DFT-PBEsol run on uncovered (111) face of copper, band of the C-H stretch of CH bonded to two C and Cu (one mode per cell) at the reacting site after the step aniline → NHPh* + H* (aniline dissociates at a bond to H), 0.9 nm² cell (remark: not checked against measurements; the product may have lower forms) finished: infrared intensity (per cell, field normal to the surface) = 0.4 km/mol
HSE06 on r2SCAN geometries run on amorphous InGaZnO4 (cooled at 270 K/ps), Ga atom (bonded to 4 O at 1.78 to 1.89 Å), defect-free, quenched sample 1 (remark: such values missed their lab check; a learned potential made the glass) finished: quadrupole coupling C_Q of ⁷¹Ga = -20.2 MHz
detailed balance with unit sticking on RPBE//rev-vdW-DF2 run on BH2Cl adsorbed on the Rh(111) surface (remark: the same calculation in rev-vdW-DF2 missed its lab check on binding energies; some starts fell apart, so it may be short-lived) finished: log10 of the desorption rate constant in s⁻¹ (200 °C) = 1.2, log10 of the desorption rate constant in s⁻¹ (300 °C) = 3.9, log10 of the desorption rate constant in s⁻¹ (400 °C) = 5.7
PBE0-D3(BJ) on r2SCAN+rVV10 geometries run on amorphous Si28B6P4O75 (BPSG, 3 B : 2 P : 14 Si), one NH3 molecule, at one cell's bottleneck, in a ring of 8 Si, 1 B, 2 P and 11 O atoms, centred 2.25 Å from the nearest atom of the undisturbed glass, closest contact H to O 2.10 Å (remark: not checked against measurements; the glass is a bond-switching model; the barrier is only a lower bound for its path; a lower path may be missing) finished: barrier to permeation (highest point of the easiest path through the glass, relative to the free gas) = 0.16 eV, barrier to diffusion (highest point of the easiest path through the glass, relative to the lowest site) = 1.67 eV
one-shot HSE06 on r2SCAN+rVV10 orbitals and geometries run on a free-standing (010) film of 2 cation layers cut from polar orthorhombic (Pca21) ZrO2, polar axis c, in-plane lattice relaxed, with areas as cut, bare (remark: not checked against measurements; the film left that phase as it relaxed, and what it became depends on the search; the k-mesh can miss a band edge) finished: ionisation energy (mean of both faces) = 9.37 eV, electron affinity (mean of both faces) = 3.03 eV, calculated band gap (counting any surface states) = 6.34 eV
r2SCAN-D4//ωB97X-D3(BJ) run on gas-phase dissociative electron attachment e⁻ + ZrCp(OH)2 → ZrCp(OH) + OH⁻ (remark: not checked against measurements) finished: thermochemical threshold energy at 0 K = 3.71 eV
r2SCAN-D4//ωB97X-D3(BJ) run on gaseous Zn(EtCp), name: (ethylcyclopentadienyl)zinc (remark: not checked against measurements) finished: vertical ionization energy = 7.88 eV, adiabatic ionization energy = 7.53 eV, vertical electron affinity = 1.18 eV, adiabatic electron affinity (the anion is in loosely held pieces) = 1.74 eV, anion vertical detachment energy (the anion is in loosely held pieces) = 2.57 eV
DFT-PBEsol run on boundary diffusion of Ta in hcp Ru along the (10-11)[1-210] symmetric tilt boundary (remark: the same calculation in r2SCAN missed its lab check) finished: activation energy including any defect formation (along [1-210]) = 4.10 eV, activation energy including any defect formation (along [10-1-2]) = 4.84 eV, activation energy in the easiest direction minus the bulk's = -1.26 eV, activation energy in the easiest direction minus the bulk's, plus the segregation energy = -1.66 eV
HISS run on monoclinic HfO2, (V_O–F_O) defect complex, on the O site with 4 Hf neighbours at a mean 2.20 Å and the O site with 3 Hf neighbours at a mean 2.08 Å, net spin 0 μB at charge -1 and 1 μB at charge -2 finished: mass-weighted displacement ΔQ between the charge states (-1/-2) = 2.65 amu^½ Å, largest displacement of an atom between the charge states (-1/-2) = 0.17 Å
RPBE + defect scattering theory run on RuAl intermetallic (space group Pm-3m, No. 221), Sn_Ru defect (remark: not checked against measurements) finished: residual resistivity in the dilute limit = 7.35 μΩ cm per at.%
DFT-HSE06 run on alpha-Al2O3, (H_i–Mg_Al) defect complex, in its lowest form at each charge (remark: the supercell may bias an open shell's anisotropy; not checked against measurements) finished: lowest principal value of the elastic dipole (positive if it expands the crystal) (charge +2, Fermi level at the valence band top) = 10.0 eV, middle principal value of the elastic dipole (positive if it expands the crystal) (charge +2, Fermi level at the valence band top) = 12.0 eV, highest principal value of the elastic dipole (positive if it expands the crystal) (charge +2, Fermi level at the valence band top) = 25.8 eV
optB88-vdW//rev-vdW-DF2 run on reaction Co(EtCp)2* + H* → Co(EtCp)* + EtCpH* on Al/Co-terminated CoAl(110), EtCpH: 1-ethylcyclopentadiene (remark: this method puts whole depositions too far uphill) finished: reaction energy (each species adsorbed separately) = -1.12 eV
r2SCAN-D4/SMD//B3LYP-D4 run on H2O2-mediated Ge–O bond scission in the GeO2 model cluster GeCl3-OGeH3 in water without cleavage of the etchant's O–O bond, 3 further explicit waters, etchant at 1 mol/L, associative path (remark: this method missed its lab check) finished: Gibbs energy of the product complex relative to the separated reactants (25 °C) = 24.5 kJ/mol
PBE0-D3(BJ)//ωB97X-D3(BJ) run on gas-phase dissociative ionization e⁻ + SiMe(NH2) → SiMe⁺ + NH2 + 2 e⁻ (remark: not checked against measurements) finished: thermochemical threshold energy at 0 K = 11.48 eV
HISS run on interstitial H near the interface of amorphous Al2O3 on amorphous SiO2, 4.9 Å into the amorphous Al2O3 from interface 2, bonded to 1 O at charge +1, bonded to 2 Al at charge -1 (remark: one site in one model; includes a wider rearrangement of the stack; the H stays a proton, with its electrons on the stack's own atoms; not converged with the cell's size; the same calculation in HSE06 missed its lab check) finished: effective correlation energy U (charge 0) = -3.60 eV
DFT-PBEsol run on VSi2 (vanadium silicide) (space group P6222, No. 180), randomly distributed Si vacancies, 3.2 per 100 lattice sites, or 5% of the Si sites finished: shortest distance from V to the nearest V = 2.97 Å, shortest distance from V to the nearest Si = 2.42 Å, shortest distance from Si to the nearest Si = 2.39 Å
RPBE at r2SCAN's lattice run on 4H-SiC (space group P63mc, No. 186), defect pair of hydrogen at an interstitial site and a vanadium substitutional on silicon, 4H polytype, charge +1, C1 but nearly Cs symmetry finished: bond length H-C (at the defect) = 1.107 Å
DFT-PBEsol run on Pt2Al3 intermetallic (space group P-3m1, No. 164), aluminum atoms randomly occupying platinum lattice sites, 6.0 per 100 lattice sites, or 15% of the Pt sites finished: shortest distance from Pt to the nearest Pt = 2.90 Å, shortest distance from Pt to the nearest Al = 2.41 Å, shortest distance from Al to the nearest Al = 2.52 Å
DFT-r2SCAN run on NbSi2 (niobium silicide) (space group P6222, No. 180), Pt_Si defect finished: relaxation volume (243-site supercell) = 5.8 Å³, distance from the defect atom to the nearest Si atom = 2.53 Å, Bader charge of the Pt defect atom = -1.32 e
LAK on r2SCAN geometries run on amorphous In-Ga-O with In:Ga = 1:2, O atom (bonded to 2 In and 2 Ga at 1.82 to 2.62 Å), defect-free, quenched sample 2 (remark: such values missed their lab check; a learned potential made the glass; the sign means little, as η is near 1) finished: quadrupole coupling C_Q of ¹⁷O = -3.27 MHz
DFT-r2SCAN run on interstitial O in amorphous In-Ga-Zn oxide (In:Ga:Zn = 4:1:1), charge -2, as an oxide ion, with O bonded to Ga at 1.93 Å, In at 2.08 Å, In at 2.20 Å, Ga at 2.29 Å (remark: a learned potential made the glass) finished: highest harmonic wavenumber of the defect's atoms, with the host held = 572 cm-1, Bader charge of that O = -1.32 e
DFT-r2SCAN run on amorphous 5:1:3 indium-gallium-zinc oxide, O atom (bonded to 2 In and 1 Zn; to 2 In, 1 Ga and 1 Zn without the defect; 2.11 Å from the defect) at an O vacancy holding one H (charge -1; as H on metal; the missing O was bonded to 3 In and 1 Zn; nearest metals In at 1.7 Å, Zn at 2.1 Å, In at 2.5 Å, In at 2.6 Å and In at 3.4 Å) (remark: not checked against measurements; a learned potential made the glass; it may ionize in a larger cell; metals trap two of the electrons, and in HSE06 such forms are almost never as stable as charge +1; without the cell's charged background, about 0.2 eV higher per unit of positive charge; with the core hole its sign may differ) finished: initial-state O 1s binding-energy shift (relative to its element's mean in the defect-free film) = -0.63 eV, initial-state O 1s binding-energy shift (relative to the same atom without the defect) = -0.61 eV
RPBE//rev-vdW-DF2 run on IrSi(011) surface reaction cyclo[CCH2CHCHCHCH2CH2CH]* → cyclo[CCHCH2CH2CHCHCHCH]* + H* (silicon termination, unit cell with b < a < c) finished: activation barrier from the adsorbed reactant = 0.53 eV
r2SCAN+rVV10 run on Al0.67Sc0.33N:Ca,O (rock salt, Ca cation fraction 8.33%, O anion fraction 8.33%), stress-free, one quasi-random Al28Sc16Ca4N44O4 cell (remark: this method missed its lab check) finished: energy relative to the wurtzite phase = 127.0 meV per formula unit
r2SCAN+rVV10 run on rock salt Al0.75Sc0.25N with Y on 2.08% of the cation sites, stress-free, one quasi-random Al35Sc12YN48 cell finished: effective coordination number of N = 5.8, mean bond length of N = 2.084 Å
DFT-PBEsol run on amorphous SiO2 slab bearing 4.1 OH per square nanometer of surface, band of the bend of OH bonded to Si (mixed with the Si-O stretch of OH bonded to Si; motion of the slab's own bonds; the lower in wavenumber of 2 such; one mode per cell) at the reacting site before the step O-H* + SiHCl3 → O-SiHCl2* + HCl, 1.5 nm² cell (remark: not checked against measurements; one small patch, and a learned potential made the glass; less sure, as it couples to atoms that were held; rough, from few k-points) finished: infrared intensity (per cell, summed over both in-plane directions) = 380 km/mol
DFT-r2SCAN run on regular Al-O bond near the a-Al2O3/a-In3GaZn2O8 interface, 2.8 Å into the amorphous Al2O3 from interface 2, total charge 0, reaction: among the atoms of Al-O + HF, a step that breaks O-Al, Al-O, Al-O and O-H and forms Al-O, Al-O and O-H (remark: one path at one site in one model; an end point may not be fully relaxed; not checked against measurements) finished: energy of the initial state relative to the neutral site alone and HF in the gas = -0.23 eV, energy of the final state relative to the neutral site alone and HF in the gas = -0.63 eV
DFT-r2SCAN run on 3C-SiC (F-43m) with B on 0.926% of the Si sites (4.5×10²⁰ cm⁻³), periodic array of neutral dopants, at the undoped r2SCAN lattice, no spin-orbit coupling (remark: the same calculation in HSE06 missed its lab check) finished: calculated change in the band gap (undoped host with as many holes in jellium) = 0.011 eV, optical effective mass (undoped host with as many holes in jellium) = 0.683 m_e, unscreened plasma energy (undoped host with as many holes in jellium) = 0.951 eV
DFT-PBEsol run on Al3Ni (space group Pnma) (remark: not checked against measurements) finished: electron-phonon coupling constant λ = 0.306, transport electron-phonon coupling constant λ_tr (along a) = 0.286, transport electron-phonon coupling constant λ_tr (along b) = 0.310, transport electron-phonon coupling constant λ_tr (along c) = 0.297, logarithmic average phonon energy ω_log = 23.7 meV
PBE0-D3(BJ) run on gas-phase reaction SnCpMe3 → SnMe3 + Cp (remark: not checked against measurements) finished: bond dissociation enthalpy at 298 K = 236.3 kJ/mol, reaction entropy at 298 K and 1 bar = 180 J/(mol K)
transition-state theory on optB88-vdW//r2SCAN+rVV10 run on bare Mo(110), reaction Mo(NMe2)4 → Mo(NMe2)3* + NMe2* (Mo(NMe2)4 = tetrakis(dimethylamido)molybdenum) at a full inhibitor layer of (dimethylamino)trimethylsilane (bound by SiMe3(NMe2) → SiC5H14N* + ½ H2; 2.0 per nm²), less one molecule per cell,, 1.54 nm² cell, gas at 10 Pa (remark: not checked against measurements; with estimated vibrations) finished: Arrhenius activation energy of the reaction from the adsorbed state (250 °C) = 0.14 eV, log10 of the rate constant of the reaction from the adsorbed state in s⁻¹ (250 °C) = 11.7, log10 of the reverse rate constant in s⁻¹ (250 °C) = 6.9, log10 of the reaction probability per collision (250 °C) = 0.0
r2SCAN+rVV10 run on TiO2 anatase, (101) film at +2% biaxial strain, space group C2/m, the ideal anatase cell's axes (remark: this method missed its lab check; r2SCAN+rVV10 missed a lab check of how strain shifts anatase's soft mode) finished: soft-mode frequency along a = 266 cm-1, soft-mode frequency along b = 185 cm-1, soft-mode frequency along c = 328 cm-1, soft-mode share of the ionic permittivity along a = 0.78, soft-mode share of the ionic permittivity along b = 0.93, soft-mode share of the ionic permittivity along c = 0.98